First-principles data

Task: estimate the r²SCAN+rVV10 result for Y6Ge3TeS2 in #12.
Answer: real part of the dielectric function at 633 nm 4.7 and dielectric loss factor ε″ at 633 nm wavelength 10

Task: estimate the r2SCAN meta-GGA result for CaCuAg in #14.
Answer: shear modulus of elasticity 19.4 GPa, Young's modulus of elasticity 52.4 GPa, Poisson ratio (ν) 0.35, mass density 5.71 g cm⁻³, bulk modulus 59.2 GPa and universal anisotropy index A^U 0.62